Computed values

| Formula | Space group | Case | Functional | Remark | Result |
|---|---|---|---|---|---|
| titanium diselenide (TiSe2) | Pnma | - | r2SCAN | doubtful: it relaxed to a cell whose proportions differ from the given one's by over 8%; without LO-TO splitting | highest zone-center phonon frequency 271 cm-1 |
| B8 aluminum phosphide | - | at 2 gigapascals | LDA | without LO-TO splitting | highest zone-center phonon frequency 452 cm-1 |
| MgHg2ZnTe4 | P-4m2 | - | LDA | - | lowest optical phonon at the zone centre (negative if imaginary) 24.10 cm⁻¹ |
| TiAgCuSn | F-43m | on the lattice of TiRhCuSn | SCAN | doubtful | density of states within about 0.2 eV of the Fermi level 0.582 states/eV per atom; mean Fermi velocity 3.397 10⁵ m/s; largest spin moment on one atom 0.000 μB |
| Sc2SbAsO6 | R3m | biaxial ε_∥ = -0.8%, (10-10) plane | r2SCAN | - | energy relative to the unstrained cell 0.773 meV/atom; mean in-plane stress, positive in tension -1.051 GPa |
| B2PSb | R3m | +0.5% uniaxial strain parallel to [0001] | r2SCAN | without LO-TO splitting | highest zone-center phonon frequency 778 cm-1 |
| Ta3TiMo2 | P4/mmm | - | MACE-MPA-0 (machine-learned potential) | - | bulk modulus 200 GPa |
| ZnAl2SiN4 | Pm | - | r2SCAN | - | volume 10 Å³/atom |